At the HSE06 level, V2CoGa (P4/mmm, #123) shows a DOS near EF (about ±0.4 eV) of 0.714 states/eV per atom.

At the HSE06 level, the point defect Si_In in La4InGa2 (R-3m, #166) (substitution level 1/4) shows a DOS near EF (about ±0.4 eV) of 0.709 states/eV per atom.

According to PBEsol, the point defect Mg_Al in Ga2AlN2As (Imm2, #44) (substitution level 1/5) (remark: doubtful: this method may have relaxed the cell to another structure than the given one) has a DOS near EF (about ±0.4 eV) of 0.119 states/eV per atom.

At the HSE06 level, the point defect Ge_Al (9-fold site) in Ti6Rh7Al16 (Fm-3m, #225) (substitution level 1/16) shows a DOS near EF (about ±0.4 eV) of 0.336 states/eV per atom.

According to rev-vdW-DF2, Pd2Au8Ag (C2/m, #12) has a DOS near EF (about ±0.4 eV) of 0.322 states/eV per atom.

According to HSE06, the point defect Zr_Ca in CaPd6Bi (P4/mmm, #123) (substitution level 1/4) has a DOS near EF (about ±0.4 eV) of 0.248 states/eV per atom.

At the LDA level, the point defect Sn_Ga in ordered Sc3In0.5Ga0.5 (P4/mmm, #123) (substitution level 1/4) shows a DOS near EF (about ±0.4 eV) of 1.427 states/eV per atom.

At the r2SCAN level, a neutral Ta vacancy in Ta2CN (Cmc21) (32-atom cell) shows a DOS near EF (about ±0.4 eV) of 0.425 states/eV per atom.

According to BEEF-vdW, the point defect Lu_Pt in PtAg3 (Pm-3m, #221) (substitution level 1/8) has a DOS near EF (about ±0.4 eV) of 0.318 states/eV per atom.

According to r2SCAN+rVV10, Hf2TaCo4Ge2Si2 (Imm2, #44) has a DOS near EF (about ±0.4 eV) of 0.553 states/eV per atom.

At the r2SCAN level, the point defect Pd_Ru in NdRu4Sb12 (Im-3, #204) (with 12.5% palladium) shows a DOS near EF (about ±0.4 eV) of 0.347 states/eV per atom, a spin polarization near the Fermi level of 63.86 %, a M_tot per cell of 6.082 μ_B and a largest local spin magnetic moment μ_spin of 2.954 μ_B.

At the PBEsol level, Li substituting for Ni (site 1 of 2) in CoPt3Ni2Si6 (P4mm) (1 in 8) shows a DOS near EF (about ±0.4 eV) of 0.327 states/eV per atom.